Simulation summary

La-Mg-Ir-Zn compound LaMgIrZn$_2$ (space group Imm2) | r²SCAN | absorption of a small sphere in water (400 to 700 nm) 17 μm²/μm³ | absorption of a small sphere in water (700 to 1350 nm) 4.6 μm²/μm³
PrRhC2 (space group Amm2) | r²SCAN | absorption of a small sphere in water (400 to 700 nm) 15 μm²/μm³ | absorption of a small sphere in water (700 to 1350 nm) 3.3 μm²/μm³